{"formula": "adsorbate-free Mo(110)", "case": "C atom (bonded to O and 2 C, and to Mo of the surface; one of 2 alike) of intact adsorbed 2,2,6,6-tetramethyl-3,5-heptanedione (enol), at a coverage of 0.65/nm²", "xc": "r2SCAN on r2SCAN+rVV10 geometries", "Bader charge of C (ground state) [e]": 0.28, "Bader charge of C (with the core hole, counting its charge) [e]": -0.62, "adsorbate's gain of Bader electrons with the core hole (which overstates the charge transfer)": 0.85, "range of the initial-state C 1s shifts over the like atoms (highest less lowest) [eV]": 0.17}
{"formula": "a-GaZnO (Ga:Zn = 1:5)", "case": "Zn atom (bonded to 4 O; to 5 O without the defect; 3.85 Å from the defect) at interstitial H (charge +1; as a hydroxyl; nearest metals Zn at 2.4 Å, Zn at 2.5 Å, Zn at 2.5 Å, Zn at 2.6 Å and Zn at 2.8 Å)", "xc": "r²SCAN", "remark": "not checked against measurements; a learned potential made the glass; includes a lasting rearrangement of the glass; without the cell's charged background, about 0.2 eV higher per unit of positive charge; with the core hole its sign may differ", "initial-state Zn 1s binding-energy shift (relative to its element's mean in the defect-free film) [eV]": 0.18, "initial-state Zn 1s binding-energy shift (relative to the same atom without the defect) [eV]": 0.07}
{"formula": "α-cristobalite SiO₂(101) terminated by 4.9 non-geminal single silanol groups per nm²", "case": "reaction O-Si(OEt)3* + H2O + H2O → O-Si(OH)(OEt)2* + EtOH + H2O (co-reactant's ligand exchange; following O-H* + Si(OEt)4 → O-Si(OEt)3* + EtOH; the grafted Si is bonded to one O of the surface), 1.63 nm² surface cell", "xc": "ωB97M-V//r2SCAN+rVV10 with a CCSD(T) cluster correction", "remark": "not checked against measurements", "co-adsorption energy of both molecules before reaction (negative if bound) [eV]": -1.12, "reaction energy (from the separated reactants to the separated products) [eV]": 0.25, "reaction energy (from the separated reactants to the adsorbed products, before desorption) [eV]": -0.37, "desorption energy of both gaseous products [eV]": 0.62}
{"formula": "hydroxylated wurtzite ZnO(0001), with 5.6 bridging OH per nm²", "case": "O atom (in C3H10NOSn; bonded to H and Sn, and to Zn of the surface) of the adsorbed product of the step O-SnMe(NMe2)2* + H2O → O-SnMe(NMe2)(OH)* + HNMe2 (earlier: SnMe(NMe2)3 binds at O-H and loses NMe2 as HNMe2), coverage 0.92 per nm²", "xc": "r2SCAN ΔSCF on r2SCAN+rVV10 geometries", "remark": "its lab check passed, but had no case like this; the slab has an unscreened polarization field; the product may have lower forms", "final-state (screening) part of the O 1s shift (relative to the substrate's own line) [eV]": 0.93}
{"formula": "reaction Ru(acac)(CO)* → Ru(CO)* + acac* on Al/Ru-terminated RuAl(110)", "case": "acac: acetylacetonate", "xc": "harmonic transition-state theory on RPBE//rev-vdW-DF2", "remark": "the saddle has no imaginary mode on a rigid slab", "log10 of the forward rate constant in s⁻¹ (200 °C)": 5.8, "log10 of the forward rate constant in s⁻¹ (300 °C)": 7.1, "log10 of the forward rate constant in s⁻¹ (400 °C)": 8.1, "log10 of the backward rate constant in s⁻¹ (300 °C, per site at unit coverages)": 10.6}
{"formula": "a shorted capacitor of tetragonal (P4mm) PbZr0.5Ti0.5O3 (001) between Ir(001) electrodes", "case": "16 cation planes thick, ending in (Zr,Ti)O2 below and PbO above, ordered alloy, fcc Ir strained to fit the film, abrupt single-domain model", "xc": "r2SCAN+rVV10", "remark": "not checked against measurements", "energy difference between the polarities (polarized up minus down) [J/m²]": -0.92, "voltage on the top electrode that makes both polarities equally stable (to first order) [V]": 0.58}
{"formula": "rutile MgF₂", "sg": "P4₂/mnm, tetragonal", "case": "Auᵢ defect", "xc": "r2SCAN with HSE06 band edges", "remark": "a lower state may be missing; spin-orbit coupling matters here, and is left out; less sure for a partly filled d or f shell; an unsure finite-size correction; the carriers may be the host's own; a charge may not be stable; the host's gap may be too narrow; the guest may have taken a host atom's site", "transition level above valence band (+3/+2) [eV]": 1.00, "transition level below conduction band (+3/+2) [eV]": 8.47}
{"formula": "amorphous multicomponent oxide with In, Ga and Zn cations in a mole ratio of 3:1:1", "case": "In atom (bonded to 6 O; 2.60 Å from the defect) at interstitial H (charge +1; as a hydroxyl; nearest metals In at 2.6 Å, Ga at 2.7 Å, In at 2.7 Å, In at 2.9 Å and In at 3.0 Å)", "xc": "HSE06 on r2SCAN geometries", "remark": "such values missed their lab check, which had only other elements; a learned potential made the glass", "quadrupole coupling C_Q of ¹¹⁵In [MHz]": -188}
{"formula": "monoclinic ZrO₂(1̄11) bearing 4.5 bridging OH per nm² (hydroxylated)", "case": "reaction O-H* + Zr(OtBu)4 → O-Zr(OtBu)3* + tBuOH (first ligand exchange), 1.33 nm² supercell", "xc": "r2SCAN+rVV10", "remark": "so low a frequency is only rough", "lower bound on the transition state's imaginary frequency [cm-1]": 154}
{"formula": "ZrO₂:Sn (Pca2₁, Sn on 6.25% of cation sites)", "case": "Zr₃₀Sn₂O₆₄ SQS (one configuration), (111) film strained biaxially by -2%, collective polarization reversal, anions crossing the cation planes, Pbcm-mediated", "xc": "GGA-PBEsol", "remark": "not checked against measurements", "switching barrier [meV per formula unit]": 117.3, "energy of the reversed state relative to the start, with the dopants left in place [meV per formula unit]": -3.9, "spontaneous polarization (half the charge switched along c) [μC/cm²]": 65.8}
{"formula": "bixbyite In₂O₃", "sg": "Ia3̄, cubic", "case": "Niᵢ defect, 1×10²⁰ cm⁻³ of defects in the +4 charge state, neglecting phonon-carrier scattering", "xc": "PBEsol (partly with r2SCAN force constants) + T-matrix and Boltzmann transport", "remark": "the same calculation in r2SCAN missed its lab check on dopants that give free carriers; the defect's scattering is probably a little low", "mean phonon-defect scattering rate (0.5 THz) [ns⁻¹]": 0.68, "mean phonon-defect scattering rate (1 THz) [ns⁻¹]": 11, "mean phonon-defect scattering rate (1.5 THz) [ns⁻¹]": 60, "mean phonon-defect scattering rate (2 THz) [ns⁻¹]": 260, "mean phonon-defect scattering rate (3 THz) [ns⁻¹]": 180, "mean phonon-defect scattering rate (4 THz) [ns⁻¹]": 190}
{"formula": "cyclo[CH(SiCl₂)CHCHCHCH](a) → Cp(a) + SiCl₂(a) step on a Ti₅Si₃(0001) slab with mixed Si–Ti termination", "xc": "harmonic transition-state theory on optB88-vdW//rev-vdW-DF2", "remark": "the same calculation in rev-vdW-DF2 missed its lab check on barriers; the program warned about an electronic state; the saddle has no imaginary mode on a rigid slab; the barrier may be too low, as DFT didn't follow the whole path", "log10 of the forward rate constant in s⁻¹ (200 °C)": 11.4, "log10 of the forward rate constant in s⁻¹ (300 °C)": 11.7, "log10 of the forward rate constant in s⁻¹ (400 °C)": 11.9, "log10 of the backward rate constant in s⁻¹ (300 °C, per site at unit coverages)": 0.6}
{"formula": "MoF₆* → MoF₅* + F* on I-precovered, Si-terminated Mo₃Si(110) (5.2 I/nm²)", "case": "surface cell area 1.35 nm²", "xc": "harmonic transition-state theory on optB88-vdW//rev-vdW-DF2", "remark": "the same calculation in rev-vdW-DF2 missed its lab check on clean surfaces' barriers; may be too fast, as any rise to the separated fragments isn't counted", "log10 of the forward rate constant in s⁻¹ (200 °C)": 7.9, "log10 of the forward rate constant in s⁻¹ (300 °C)": 8.7, "log10 of the forward rate constant in s⁻¹ (400 °C)": 9.3}
{"formula": "amorphous multicomponent oxide with In, Ga and Zn cations in a mole ratio of 2:1:3", "case": "In atom (bonded to 5 O; 2.97 Å from the defect) at interstitial H (charge +1; as a hydroxyl; nearest metals Ga at 2.2 Å, Zn at 2.4 Å, Zn at 2.6 Å, Ga at 2.9 Å and In at 2.9 Å)", "xc": "r²SCAN", "remark": "such values missed their lab check, which had only other elements; a learned potential made the glass", "quadrupole coupling C_Q of ¹¹⁵In [MHz]": 173, "field-gradient asymmetry η": 0.50}
{"formula": "cubic BAs", "sg": "F-43m", "case": "interstitial Mo, neutral", "xc": "HSE06 (partly with r2SCAN force constants) + T-matrix and Boltzmann transport", "remark": "the same calculation in r2SCAN missed its lab check; rough, as it's largely extrapolated to long waves; from a small supercell, whose images affect the defect strongly", "lattice thermal conductivity at 300 K (1e21 defects/cm³) [W/(m K)]": 30.7}
{"formula": "lone Al ad-atom directly on InAs(110), with no layer in between", "xc": "transition-state theory on r2SCAN+rVV10", "remark": "this method missed its lab check on barriers; a lower site may have been missed; the adatom is metastable, as it's lower once it enters or rearranges the surface", "rate per path of hopping in the easiest direction (25 °C) [s⁻¹]": 5.6e+06, "rate per path of hopping in the easiest direction (100 °C) [s⁻¹]": 8.8e+07, "rate per path of hopping in the easiest direction (250 °C) [s⁻¹]": 2.1e+09, "rate per path of hopping in the easiest direction (400 °C) [s⁻¹]": 1.2e+10}
{"formula": "TS2 for the aqueous H₂O₂ oxidation of the Ge-Si bond in the GeH₂(SiH₃)-SiH₃ cluster model of SiGe", "case": "4 further explicit waters, etchant at 1 mol/L, multistep oxidation; at this point: Ge-O forms, Ge-Si breaks, O-O breaks and H transfer", "xc": "ωB97M-V/SMD//B3LYP-D4", "Ge-Si Wiberg bond order (bond to the leaving group)": 0.64, "intrinsic atomic orbital charge on the central Ge [e]": -0.09, "intrinsic atomic orbital charge on the leaving Si [e]": 0.74, "Ge-O Wiberg bond order (forming bond)": 0.11}
{"formula": "cubic RuSi", "sg": "Pm3̄m, cubic", "case": "vacancy-mediated Mn diffusion, on the Si sublattice, in a pair with one Si vacancy", "xc": "r²SCAN", "Bader charge of Mn (in the lowest state) [e]": 0.83, "magnetic moment of Mn (in the lowest state) [μB]": 3.59, "relaxation volume (in the lowest state) [Å³]": -4.5, "shortest Mn-Ru distance (in the lowest state) [Å]": 2.56, "shortest Mn-Si distance (in the lowest state) [Å]": 2.86}
{"formula": "monoclinic HfO₂", "case": "nearest-neighbor Lu_Hf–Sn_Hf pair, charge -1, atom: O with 1 Sn at 2.00 Å, 1 Hf at 2.08 Å and 1 Lu at 2.16 Å, 2.0 Å from the defect", "xc": "HSE06 ΔSCF on r2SCAN geometries", "remark": "such values missed their lab check", "core-level O 1s binding-energy shift (relative to the same site in the perfect crystal) [eV]": -0.41, "core-level O 1s binding-energy shift (relative to the mean over O's sites in the perfect crystal) [eV]": -0.67}
{"formula": "Si-doped layered hexagonal ZnO with charge-compensating cation vacancies (Si on 2.08%, vacancies on 2.08% of cation sites), layers held flat", "case": "fully relaxed, single Zn₄₆SiO₄₈ SQS", "xc": "GGA-PBEsol", "remark": "not checked against measurements", "energy relative to the wurtzite phase [meV per formula unit]": 110.5}
{"formula": "wurtzite GaN", "sg": "P6₃mc, hexagonal", "case": "nearest-neighbor Fe_Ga–In_Ga pair, charge +1, spin 2, about Cs symmetry, nucleus: Ga with 4 N at 1.93 to 1.99 Å, 3.24 Å from the atom with the most spin, mean of 2 alike", "xc": "r2SCAN on HSE06 geometries", "quadrupole coupling eQVzz/h of ⁶⁹Ga [MHz]": 11.2, "net spin on the atom (in its Voronoi cell) [electrons]": 0.009}
{"formula": "bare Ru(0001)", "case": "band of the torsion of CH3 bonded to C (the lower in wavenumber of 2 such; one mode per cell) at the reacting site after the step SiH3(NiPr2) → SiH3* + NiPr2*, 1.0 nm² cell", "xc": "r2SCAN+rVV10", "remark": "not checked against measurements; the product may have lower forms", "infrared intensity (per cell, field normal to the surface) [km/mol]": 0.4}
{"formula": "wurtzite AlN", "sg": "P63mc", "case": "Ag on Al's site, charge -1, spin 1/2, about C3v symmetry, nucleus: Al with 4 N at 1.86 to 1.91 Å, 1.86 Å from the atom with the most spin, mean of 3 alike", "xc": "DD-PBE0 on HSE06 geometries", "quadrupole coupling eQVzz/h of ²⁷Al [MHz]": 4.00, "net spin on the atom (in its Voronoi cell) [electrons]": 0.000}
{"formula": "amorphous SiOCN with 11 at.% H (Si₄₀O₄₀N₁₈C₁₀H₁₄ model)", "case": "reaction Si-O + H2S → Si-SH + H-O of one molecule with one Si-O bond, at one 1.68 Å bond picked for a low product, with the attacked Si bonded to 2 O, 1 N and 1 C, and the leaving O to 2 Si at an angle of 153° to the bond", "xc": "PBE0-D3(BJ) on r2SCAN+rVV10 geometries", "remark": "the same calculation in r2SCAN+rVV10 missed its lab check on reaction energies; the glass is a bond-switching model", "reaction energy (from the free gas and the empty glass, negative if favourable) [eV]": -0.45}
{"formula": "4H-SiC", "case": "nearest-neighbor B_C–Sc_Si pair, energetically preferred configuration in each charge state", "xc": "DD-r2SCAN", "remark": "not checked against measurements", "lowest principal value of the elastic dipole (positive if it expands the crystal) (charge 0) [eV]": 11.7, "middle principal value of the elastic dipole (positive if it expands the crystal) (charge 0) [eV]": 17.9, "highest principal value of the elastic dipole (positive if it expands the crystal) (charge 0) [eV]": 22.0}
{"formula": "tetragonal P42/nmc HfO₂ with Sn substituting 6.25% of the cations", "case": "in-plane cell vectors of the polar phase's (111) plane scaled by -2% biaxial strain, own orientation of lowest energy, one special quasi-random Hf₃₀Sn₂O₆₄ cell", "xc": "GGA-PBEsol", "remark": "the same calculation in r2SCAN+rVV10 missed its lab check; the tetragonal cell is distorted, and is tetragonal only on average", "energy relative to the polar Pca21 film [meV per formula unit]": 21.6}
{"formula": "Al(CH₃)₂Cl + CH₃C(O)OH → Al(CH₃C(O)O)(CH₃)₂ + HCl (protonolysis, gas phase)", "xc": "CCSD(T)//ωB97X-D3(BJ)", "reaction enthalpy at 298 K [kJ/mol]": -50.8}
{"formula": "beta-Ga₂O₃", "case": "nearest-neighbor Ca_Ga–V_O pair, O site: 3-fold Ga coordination, mean distance 1.91 Å, Ga site: 6-fold O coordination, mean distance 2.00 Å, net moment 1 μB (q = 0) and 0 μB (q = -1), metastable geometry for q = -1", "xc": "HISS", "remark": "one charge is never the lowest (negative U); the host also self-traps holes; from an extrapolated curve; such barriers missed their lab check, and real ones can be far lower", "classical capture barrier from the configuration-coordinate curves (hole capture at charge -1) [eV]": 1.03}
{"formula": "polar orthorhombic (Pca21) HfO2 with Mg on 6.25% of the cation sites and compensating vacancies on 3.12% of the O sites", "case": "(111) film at -2% biaxial strain, one quasi-random Hf30Mg2O62 cell, lowest unconstrained path found for polarization reversal in 32 formula units", "xc": "GGA-PBEsol", "remark": "not checked against measurements", "switching barrier [meV per formula unit]": 17.3}
{"formula": "cubic Au", "sg": "Fm3̄m, cubic", "case": "Cl interstitial at the (1/2)⟨110⟩ dislocation of 60° character, dislocation with b = 1/2⟨110⟩ lying along ⟨110⟩ in the (111) slip plane, defect–image distance 8.7 Å along the line", "xc": "GGA-PBEsol", "distance from Cl to its nearest atom (in the bulk) [Å]": 2.34, "Löwdin charge of Cl (in the bulk) [e]": -0.27}
{"formula": "wurtzite GaN doped with 4.17% Cr on the cation sites", "case": "fully relaxed, single Ga₄₆Cr₂N₄₈ SQS", "xc": "r2SCAN+rVV10", "remark": "not checked against measurements; the gap is narrow, which makes responses unsure", "longitudinal sound speed along c at open circuit [km/s]": 8.05}
{"formula": "Rh(CH2CHCHCH2)Cp adsorbed on Rh(211) precovered with 7.9 NH per nm²", "case": "surface cell area 1.78 nm²", "xc": "rev-vdW-DF2", "remark": "this method missed its lab check on clean surfaces", "formation energy (against Rh(CH2CHCHCH2)Cp(g)) [eV]": -0.96}